* orthorhombic SrSnO3 in Pnma, Ca substituting for Sr, 1 in 8: r²SCAN calculated max. energy gap near EF 2.692 eV, calculated energy of the lowest unoccupied state relative to the highest occupied state 2.692 eV [observed: undoped SrSnO3 (Pnma): band gap = 3.93 eV]
* ordered Sb2Se1.5Te1.5(010) in Immm, #71, 9.1 Å thick film: r²SCAN DOS within ~0.2 eV of EF 0.503 states/eV per atom
* LaPtGe2 in Cmcm, #63: r²SCAN+SOC DOS within ~0.4 eV of EF 0.353 states/eV per atom
* SrCd2, (110) surface slab, t ≈ 11 Å, outermost Cd atoms replaced with Ag: WC work function 3.2 eV
* Y2Sc3SiTe5 in C2/m, #12: GGA-PBEsol enthalpy of formation -1.2 eV atom⁻¹
* CoNbGe2 in P4/nmm, (100) surface, 7.4 Å film: GGA-PBEsol work function 4.5 eV
* TiCu4 in Pnma, (100) surface, 6.7 Å film: r²SCAN+D3(BJ) DOS within ~0.4 eV of EF 0.609 states/eV per atom
* Ni6In2SnSb in P-6m2, #187, Pt_Ni center (next to 2 In, 6 Ni and 3 Sb), on 1 of 24 sublattice sites: r²SCAN substitution energy E_sub 0.4 eV